Simulation summary

[PBE] Ga6AlAs3Sb4 in R3m, #160: ΔHf = -0.21 eV/atom